DFT results

Cs<sub>2</sub>Si<sub>2</sub>Se<sub>5</sub> [C2/c, #15] was studied in r2SCAN+rVV10, where its formation energy from the elements equals -0.94 eV/atom. Within r2SCAN+rVV10, CsInF<sub>3</sub> [Fm-3m, #225] is found to have a formation energy from the elements of -2.77 eV/atom. CaMoO<sub>3</sub> [Imma, #74] was studied in DFT (PBEsol), where its formation energy from the elements equals -2.44 eV/atom. In the lab, CaMoO3 (Pnma) shows a formation enthalpy of -1238 kJ/mol. TlSnBr<sub>2</sub>F [Imm2, #44] was studied in r2SCAN+rVV10, where its formation energy from the elements equals -1.34 eV/atom. Within vdW-DF-cx, SnTaS2 [P63/mmc] is found to have a formation energy from the elements of -0.94 eV/atom. Within DFT (r2SCAN), MgGaAl [I4<sub>1</sub>/amd, #141] is found to have a formation energy from the elements of -0.04 eV/atom. YThCTe [R3m, #160] was studied in DFT (r2SCAN), where its formation energy from the elements equals -1.02 eV/atom. Within DFT (r2SCAN), ZrMoC<sub>2</sub> [R-3m, #166] is found to have a formation energy from the elements of -0.49 eV/atom.